Simulation summary

| compound | symmetry | system | functional | remark | result |
|---|---|---|---|---|---|
| RbMgCrF6 | P312 | - | SevenNet-0 (machine-learned potential) | - | C44 10.93 GPa; ν (Hill average) 0.304; vL (polycrystal) 4.067 km/s; aggregate shear-wave velocity VS 2.158 km/s; ΘD (elastic) 279.5 K |
| In4Se3S | Pm | - | rVV10 | - | volume per atom 29.8 Å³/atom |
| In5S8 | I-4m2 | Cd substituting for In (4-fold site), 1 in 10 | DFT-LDA | doubtful: it includes the strain energy of another functional's geometry | energy of substitution 1.12 eV |
| ordered ZrPtTe0.5SSe2.5 | Pm | - | vdW-DF-cx | - | average DOS within approximately ±0.4 eV of the Fermi level 0.162 states/eV per atom |
| RbNaZnS2 | C2/c | - | PET-OMAD-S (machine-learned potential) | - | ΔHf -1.03 eV per atom |
| HfZrMoIr | F-43m | (1 1 0)-oriented surface, 6.9 Å film | HSEsol+SOC | - | theoretical band gap 0.00 eV |
| MgZr3 | Pmmn | (100) surface, 10.3 Å film | GGA-PBEsol | - | surface energy 1.56 J/m² |
| Cr3GaTiSe8 | R3m | neutral native Ga interstitial (Ga_i), 26-atom cell | HSE | - | theoretical energy gap between occupied and unoccupied states 0.000 eV; net spin magnetisation per cell 19 Bohr magnetons; highest spin moment of any atom 3.203 Bohr magnetons |
| ScTiCu4Al2 | I41/amd | (110) surface, 8.6 Å film | GGA-PBEsol | - | theoretical band gap 0.00 eV |
| MgNiSi | I4/mmm | - | r²SCAN+rVV10+SOC | - | average DOS within approximately ±0.4 eV of the Fermi level 0.494 states/eV per atom |
| NbPt7 | C2/m | neutral Nb-on-Pt antisite defect (Nb_Pt) (next to 3 Nb and 9 Pt), 32-atom cell, Pt-rich | GGA-PBEsol | - | ΔEf 2.32 eV |
| SrIr2In2 | I4/mmm | Al substituting for In, 1 in 10 | r²SCAN | - | energy of substitution -0.62 eV |